Calculated properties

With r²SCAN, we obtain for Ni-site Sn (SnNi) in trirutile nickel tantalate (1 in 4) a lattice parameter along the a axis of 4.738 Å, a lattice parameter c of 9.190 Å, an avg. dopant–NN distance (6 neighbors) of 2.084 Å and a relative change in mean atomic volume of 1.621 %.

With r²SCAN, we obtain for trigonal TaNb<sub>2</sub>N<sub>3</sub> (space group No. 164) a lattice parameter along the a axis of 2.963 Å and a lattice parameter c of 16.79 Å.

With r2SCAN+D3(BJ), we obtain for Se-site As (AsSe) (site 3 of 8) in trigonal Hf<sub>2</sub>ZrSnSe<sub>8</sub> (space group No. 156) (1 in 24) a lattice parameter along the a axis of 3.780 Å, a lattice parameter c of 24.49 Å, an avg. dopant–NN distance (3 neighbors) of 2.647 Å and a relative change in mean atomic volume of -1.301 %.

With r²SCAN, we obtain for W substituting for Ag in AgAlO2 (space group P63/mmc) (1 in 8) a lattice parameter along the a axis of 2.878 Å, a lattice parameter c of 12.41 Å, an avg. dopant–NN distance (2 neighbors) of 1.928 Å and a relative change in mean atomic volume of 1.110 %.

With r²SCAN, we obtain for Sn-site Bi (BiSn) in rhombohedral Tl<sub>2</sub>CdSnCl<sub>6</sub> (space group No. 146) (1 in 4) a lattice parameter along the a axis of 7.541 Å, a lattice parameter c of 18.47 Å, an avg. dopant–NN distance (6 neighbors) of 2.755 Å and a relative change in mean atomic volume of 1.165 %.

Calculations on trigonal selenium with r2SCAN+D3(BJ) yield a lattice parameter along the a axis of 4.343 Å and a lattice parameter c of 5.007 Å. As measured, Se (P3121) has a = 4.36, c = 4.95 Å (298 K, crystalline).

Calculations on tetragonal RhPtNi<sub>2</sub>Ge<sub>2</sub> (space group No. 99) with r²SCAN yield a lattice parameter along the a axis of 3.583 Å and a lattice parameter c of 6.194 Å.

With r²SCAN, we obtain for Al-site Si (SiAl) (site 2 of 3) in rhombohedral Ga<sub>5</sub>Al<sub>3</sub>As<sub>8</sub> (space group No. 160) (1 in 9) a lattice parameter along the a axis of 4.021 Å, a lattice parameter c of 78.26 Å, an avg. dopant–NN distance (4 neighbors) of 2.404 Å and a relative change in mean atomic volume of 0.063 %.

With GGA-PBEsol, we obtain for monoclinic Cd<sub>2</sub>STe (space group No. 8) a lattice parameter along the a axis of 7.519 Å, a cell length b of 4.361 Å, a lattice parameter c of 14.51 Å, a calculated density of 5.452 g/cc, a mean nearest-neighbour (NN) spacing of 2.621 Å and an avg. distance from S to its 4 NNs of 2.583 Å.

Calculations on an isolated sheet of Hf<sub>2</sub>PtSe<sub>4</sub>Te<sub>2</sub> with r²SCAN yield a lattice parameter along the a axis of 3.833 Å, a cell length b of 19.36 Å and a thickness between the outermost atoms of 3.440 Å.

With r²SCAN, we obtain for monoclinic Mg<sub>3</sub>Pd<sub>4</sub>As (space group No. 12) a lattice parameter along the a axis of 7.729 Å, a cell length b of 4.457 Å, a lattice parameter c of 7.688 Å, a calculated density of 7.636 g/cc, a mean nearest-neighbour (NN) spacing of 2.703 Å and an avg. distance from As to its 8 NNs of 2.709 Å.

Calculations on tetragonal aluminum arsenide (AlAs) (space group No. 136) with r²SCAN yield a lattice parameter along the a axis of 6.892 Å and a lattice parameter c of 4.032 Å.

Calculations on Sr-site La (LaSr) (site 3 of 3) in monoclinic Sr<sub>5</sub>CaZn<sub>6</sub> (space group No. 12) (1 in 15) with r²SCAN yield a lattice parameter along the a axis of 5.425 Å, a cell length b of 16.33 Å, a lattice parameter c of 7.670 Å, an avg. dopant–NN distance (14 neighbors) of 3.483 Å and a relative change in mean atomic volume of -0.691 %.

Calculations on As-site Bi (BiAs) (8-fold site) in monoclinic tantalum diarsenide (TaAs<sub>2</sub>) (space group No. 12) (1 in 32) with r²SCAN yield a lattice parameter along the a axis of 9.418 Å, a cell length b of 3.437 Å, a lattice parameter c of 7.820 Å, an avg. dopant–NN distance (8 neighbors) of 2.949 Å and a relative change in mean atomic volume of 1.112 %.

With r²SCAN, we obtain for C-site B (BC) (next to 2 Nb and 4 Zr) in orthorhombic Zr<sub>3</sub>NbC<sub>4</sub> (space group No. 65) (6.25% B) a lattice parameter along the a axis of 6.598 Å, a cell length b of 9.306 Å, a lattice parameter c of 3.292 Å, an avg. dopant–NN distance (6 neighbors) of 2.355 Å and a relative change in mean atomic volume of 0.646 %.

With r²SCAN, we obtain for tetragonal Ca<sub>2</sub>Cu<sub>4</sub>SiAs<sub>3</sub> (space group No. 115) a lattice parameter along the a axis of 4.068 Å, a lattice parameter c of 10.33 Å, a calculated density of 5.705 g/cc, a mean nearest-neighbour (NN) spacing of 2.555 Å and an avg. distance from Si to its 4 NNs of 2.449 Å.

Calculations on Zn-site Y (YZn) in B1 zinc oxide (12.5% Y) with r²SCAN yield a lattice parameter along the a axis of 4.398 Å, an avg. dopant–NN distance (6 neighbors) of 2.250 Å and a relative change in mean atomic volume of 9.487 %.

Calculations on Lu substituting for Sr in SrMg5Bi4 (space group P-3m1) (1 in 4) with r²SCAN yield a lattice parameter along the a axis of 4.744 Å, a lattice parameter c of 15.20 Å, an avg. dopant–NN distance (6 neighbors) of 3.253 Å and a relative change in mean atomic volume of -1.244 %.

Calculations on tetragonal Hf<sub>3</sub>TiN<sub>4</sub> (space group No. 123) with r²SCAN yield a lattice parameter along the a axis of 3.160 Å and a lattice parameter c of 8.946 Å.

Calculations on I substituting for S (site 1 of 3) in Cu2ZnSiS4 (space group Pmn21) (3.12% I) with HSE06 yield a lattice parameter along the a axis of 7.369 Å, a cell length b of 6.555 Å, a lattice parameter c of 6.182 Å, an avg. dopant–NN distance (4 neighbors) of 2.686 Å and a relative change in mean atomic volume of 1.854 %.

Calculations on P-site In (InP) (site 1 of 2) in orthorhombic cadmium diphosphide (CdP<sub>2</sub>) (space group No. 33) (1 in 32) with r²SCAN yield a lattice parameter along the a axis of 9.916 Å, a cell length b of 5.496 Å, a lattice parameter c of 5.220 Å, an avg. dopant–NN distance (2 neighbors) of 2.527 Å and a relative change in mean atomic volume of 1.353 %.

Calculations on As-site Si (SiAs) in trigonal CaMn<sub>2</sub>As<sub>2</sub> (space group No. 164) (1 in 12) with r²SCAN yield a lattice parameter along the a axis of 4.200 Å, a lattice parameter c of 7.008 Å, an avg. dopant–NN distance (4 neighbors) of 2.504 Å and a relative change in mean atomic volume of -0.575 %.

With HSE06, we obtain for orthorhombic ZrTaN<sub>3</sub> (space group No. 62) a lattice parameter along the a axis of 5.711 Å, a cell length b of 3.086 Å, a lattice parameter c of 12.03 Å, a calculated density of 9.840 g/cc, a mean nearest-neighbour (NN) spacing of 2.107 Å and a minimum distance between any two atoms of 2.057 Å.

Calculations on SrLu2O4 (space group Cmcm) with r²SCAN yield a lattice parameter along the a axis of 3.295 Å, a cell length b of 10.90 Å and a lattice parameter c of 10.97 Å.

Calculations on In4Al3P6As (space group P1) with r²SCAN yield a lattice parameter along the a axis of 4.053 Å, a cell length b of 5.743 Å and a lattice parameter c of 14.63 Å.

Calculations on tetragonal Y<sub>3</sub>AuZn<sub>2</sub> (space group No. 123) with r²SCAN yield a lattice parameter along the a axis of 3.577 Å, a lattice parameter c of 10.66 Å, a calculated density of 7.237 g/cc, a mean nearest-neighbour (NN) spacing of 3.076 Å and an avg. distance from Au to its 8 NNs of 3.093 Å.

Calculations on Pt substituting for Ni in PdCo2NiGe2 (space group P3m1) (1 in 6) with GGA-PBEsol yield a lattice parameter along the a axis of 4.010 Å, a lattice parameter c of 5.274 Å, an avg. dopant–NN distance (11 neighbors) of 2.645 Å and a relative change in mean atomic volume of 1.665 %.

Calculations on In-site Pb (PbIn) (site 1 of 2) in tetragonal In<sub>4</sub>Al<sub>3</sub>N<sub>7</sub> (space group No. 119) (12.5% Pb) with r²SCAN yield a lattice parameter along the a axis of 3.342 Å, a lattice parameter c of 33.54 Å, an avg. dopant–NN distance (4 neighbors) of 2.256 Å and a relative change in mean atomic volume of 1.697 %.

With r²SCAN, we obtain for Cu-site Zn (ZnCu) (site 3 of 3) in monoclinic Pt<sub>6</sub>Cu<sub>5</sub>Al (space group No. 12) (1 in 15) a lattice parameter along the a axis of 3.953 Å, a cell length b of 11.84 Å, a lattice parameter c of 6.967 Å, an avg. dopant–NN distance (12 neighbors) of 2.687 Å and a relative change in mean atomic volume of 0.303 %.

With r²SCAN, we obtain for W2Si (space group I4/mcm) a lattice parameter along the a axis of 5.945 Å and a lattice parameter c of 4.893 Å.

Calculations on Zn-site Ge (GeZn) in monoclinic La<sub>3</sub>Pd<sub>4</sub>Zn<sub>4</sub> (space group No. 12) (1 in 12) with r²SCAN yield a lattice parameter along the a axis of 8.505 Å, a cell length b of 14.46 Å, a lattice parameter c of 4.218 Å, an avg. dopant–NN distance (5 neighbors) of 2.659 Å and a relative change in mean atomic volume of 0.019 %.

Calculations on monoclinic Cd<sub>4</sub>Se<sub>3</sub>Te (space group No. 8) with r²SCAN yield a lattice parameter along the a axis of 16.32 Å, a cell length b of 4.421 Å, a lattice parameter c of 7.635 Å, a calculated density of 5.552 g/cc, a mean nearest-neighbour (NN) spacing of 2.683 Å and a lattice parameter β (conventional cell) of 117.9 °.